Calculated properties

compound	system	method	remark	vacuum work function [eV]
FeSe	2D form	r2SCAN	doubtful	4.5